Al3 P2 Sb1 (I-4m2, No. 119) by hybrid DFT (HSE06) => computed minimum direct energy gap 1.851 eV